Simulation summary

- Na2MgO2 (space group P21/c): r²SCAN + SOC VB spin splitting 0.00 meV, spin-splitting coefficient α_VB 0.00 eV Å, magnitude of the conduction-band spin splitting 0.00 meV, CB spin-splitting coefficient α 0.00 eV Å
- C₁₂H₈O₃ (space group P1̄): r²SCAN + SOC VB spin splitting 0.00 meV, spin-splitting coefficient α_VB 0.00 eV Å, magnitude of the conduction-band spin splitting 0.00 meV, CB spin-splitting coefficient α 0.00 eV Å
- Zn5Te4S (space group Imm2): r²SCAN + SOC VB spin splitting 1 meV, spin-splitting coefficient α_VB 0.18 eV Å, magnitude of the conduction-band spin splitting 1 meV, CB spin-splitting coefficient α 0.15 eV Å
- Sr₆Bi₂SbN (space group P2₁/c): r²SCAN + SOC VB spin splitting 0.00 meV, spin-splitting coefficient α_VB 0.00 eV Å, magnitude of the conduction-band spin splitting 0.00 meV, CB spin-splitting coefficient α 0.00 eV Å
- C₁₈H₁₁ClN₂S (space group P1̄): r²SCAN + SOC VB spin splitting 0.00 meV, spin-splitting coefficient α_VB 0.00 eV Å, magnitude of the conduction-band spin splitting 0.00 meV, CB spin-splitting coefficient α 0.00 eV Å
- C5H15B10IO2 (space group P-1): r²SCAN + SOC VB spin splitting 0.00 meV, spin-splitting coefficient α_VB 0.00 eV Å, magnitude of the conduction-band spin splitting 0.00 meV, CB spin-splitting coefficient α 0.00 eV Å
- BaYAgTeSe₂ (space group Cmcm): r²SCAN + SOC VB spin splitting 0.00 meV, spin-splitting coefficient α_VB 0.00 eV Å, magnitude of the conduction-band spin splitting 0.00 meV, CB spin-splitting coefficient α 0.00 eV Å
- C₁₁H₁₆O₂ (space group P2₁): r²SCAN + SOC VB spin splitting 1 meV, magnitude of the conduction-band spin splitting 0.00 meV
- SrMg₃Br₈ (space group R3̄m): r²SCAN + SOC VB spin splitting 0.00 meV, spin-splitting coefficient α_VB 0.00 eV Å, magnitude of the conduction-band spin splitting 0.00 meV, CB spin-splitting coefficient α 0.00 eV Å
- titanium pyrophosphate (TiP₂O₇) (space group P2₁/c): r²SCAN + SOC VB spin splitting 0.00 meV, spin-splitting coefficient α_VB 0.00 eV Å, magnitude of the conduction-band spin splitting 0.00 meV, CB spin-splitting coefficient α 0.00 eV Å
- Li₄OsH₆ (space group R3̄c): r²SCAN + SOC VB spin splitting 0.00 meV, spin-splitting coefficient α_VB 0.00 eV Å, magnitude of the conduction-band spin splitting 0.00 meV, CB spin-splitting coefficient α 0.00 eV Å
- C₁₄H₁₈N₁₂O₈Zn (space group P1̄): r²SCAN + SOC VB spin splitting 0.00 meV, spin-splitting coefficient α_VB 0.00 eV Å, magnitude of the conduction-band spin splitting 0.00 meV, CB spin-splitting coefficient α 0.00 eV Å
- Ca4Si2O7F2 (space group P21/c): r²SCAN + SOC VB spin splitting 0.00 meV, spin-splitting coefficient α_VB 0.00 eV Å, magnitude of the conduction-band spin splitting 0.00 meV, CB spin-splitting coefficient α 0.00 eV Å
- sodium tellurite (Na₂TeO₃) (space group P2₁/c): r²SCAN + SOC VB spin splitting 0.00 meV, spin-splitting coefficient α_VB 0.00 eV Å, magnitude of the conduction-band spin splitting 0.00 meV, CB spin-splitting coefficient α 0.00 eV Å
- LaTiO₃Br (space group C2/m): r²SCAN + SOC VB spin splitting 0.00 meV, spin-splitting coefficient α_VB 0.00 eV Å, magnitude of the conduction-band spin splitting 0.00 meV, CB spin-splitting coefficient α 0.00 eV Å
- CeS₃ (space group Cmcm): r²SCAN + SOC VB spin splitting 0.00 meV, spin-splitting coefficient α_VB 0.00 eV Å, magnitude of the conduction-band spin splitting 0.00 meV, CB spin-splitting coefficient α 0.00 eV Å
- Ra3(AsO4)2 (space group R-3m): r²SCAN + SOC VB spin splitting 0.00 meV, spin-splitting coefficient α_VB 0.00 eV Å, magnitude of the conduction-band spin splitting 0.00 meV, CB spin-splitting coefficient α 0.00 eV Å
- SrTiV₂O₈ (space group C2/c): r²SCAN + SOC VB spin splitting 0.00 meV, spin-splitting coefficient α_VB 0.00 eV Å, magnitude of the conduction-band spin splitting 0.00 meV, CB spin-splitting coefficient α 0.00 eV Å
- LaAgGe2S6 (space group C2/c): r²SCAN + SOC VB spin splitting 0.00 meV, spin-splitting coefficient α_VB 0.00 eV Å, magnitude of the conduction-band spin splitting 0.00 meV, CB spin-splitting coefficient α 0.00 eV Å
- C₅H₅AgN₂O₂ (space group P2₁/c): r²SCAN + SOC VB spin splitting 0.00 meV, spin-splitting coefficient α_VB 0.00 eV Å, magnitude of the conduction-band spin splitting 0.00 meV, CB spin-splitting coefficient α 0.00 eV Å
- Na₂AlSi₃O₈(OH) (space group P1̄): r²SCAN + SOC VB spin splitting 0.00 meV, spin-splitting coefficient α_VB 0.00 eV Å, magnitude of the conduction-band spin splitting 0.00 meV, CB spin-splitting coefficient α 0.00 eV Å
- Sr₆Bi₂Ga₁₂O₂₇ (space group R3): r²SCAN + SOC VB spin splitting 0.00 meV, magnitude of the conduction-band spin splitting 28 meV, CB spin-splitting coefficient α 0.17 eV Å
- Ag3BiSe3 (space group R-3): r²SCAN + SOC VB spin splitting 0.00 meV, spin-splitting coefficient α_VB 0.00 eV Å, magnitude of the conduction-band spin splitting 0.00 meV, CB spin-splitting coefficient α 0.00 eV Å
- magnesium zirconate (MgZrO₃) (space group R3c): r²SCAN + SOC VB spin splitting 13 meV, magnitude of the conduction-band spin splitting 23 meV